Computed values

baddeleyite-type HfO$_{2}$, aluminum–lutetium defect pair (AlHf–LuHf) | HSE06 | net spin moment (charge -2): 0 μB